compound & case & method & remark & E$_{abs}$(S) relative to gas-phase H$_2$S minus H$_2$ (negative = energetically favorable) [eV] & energy with respect to surface-adsorbed S [eV] \\
\hline
interstitial sulfur just below the tantalum (110) surface & 1.6 S atoms/nm², most stable site 2.15 to 4.3 Å deep & BEEF-vdW on rescaled rev-vdW-DF2 geometries & the same calculation in rev-vdW-DF2 missed its lab check on pure metals & 0.23 & 3.57 \\